crystal; symmetry; case; method; remark; energy of formation [eV]
FrRb2Br3; #164; neutral antisite Fr on the Rb sublattice (Fr_{Rb}), 24-atom cell, from the pure elements; PET-MAD-S 1.6 (machine-learned potential); -; 0.37
Zr4N3; #139; neutral N self-interstitial (N_{i}), 35-atom cell, N-rich; DFT-r2SCAN; -; -4.13
Ba3Pt7B2; #12; neutral missing Pt atom (v_{Pt}) (13-fold site), 36-atom cell, from the pure elements; MACE-MPA-0 (machine-learned potential); -; 1.67
AuCu2Sn3; P63/mmc; neutral Au vacancy, 36-atom cell, from the pure elements; vdW-DF2; doubtful: it includes the strain energy of another functional's geometry; -0.66
YbPd2Si2; #139; neutral H interstitial defect (H_{i}), 25-atom cell, from the pure elements; PET-OMat-S (machine-learned potential); -; 0.56
ThPt4Ge12; #204; neutral missing Ge atom (v_{Ge}), 34-atom cell, from the pure elements; r2SCAN+SOC; doubtful: it includes the strain energy of another functional's geometry; 1.75
Ti5C4O; #166; neutral missing C atom (v_{C}) (site 2 of 2), 40-atom cell, from the pure elements; DFT-r2SCAN; -; 1.00
SrMgIrGe2; I-4m2; neutral Ge interstitial, 25-atom cell, from the pure elements; DFT-PBEsol; doubtful: the cell, or its vacuum, may be too small for this result; 1.51
InGa5P2As4; #25; neutral antisite Ga on the As sublattice (Ga_{As}) (site 3 of 4), 24-atom cell, from the pure elements; DFT-PBEsol; -; 1.53
LaRhGe2; #63; neutral missing Rh atom (v_{Rh}), 32-atom cell, from the pure elements; DFT-r2SCAN; -; 2.02
Cs2AuSb; #63; neutral missing Sb atom (v_{Sb}), 32-atom cell, from the pure elements; DFT-r2SCAN; -; 2.94
HfTa4Nb2C7; #12; neutral antisite Ta on the Nb sublattice (Ta_{Nb}), 28-atom cell, from the pure elements; DFT-r2SCAN; -; -0.10